Simulation summary

Formula; Space group; Functional; Result
cobalt iron oxide (CoFe3O6); C2; r²SCAN+U; "magnetisation 0.00 T; lead of parallel spins over the best other order -257 meV per magnetic atom"
MnNiZn; I4mm; r²SCAN; theoretical band gap 0.00 eV
B2 MnV; -; r²SCAN; "shear modulus 83 GPa; Young's modulus 189 GPa"
Mn4La3As3O4; P4/mmm; r²SCAN+rVV10; magnetic moment 0.00 μB/atom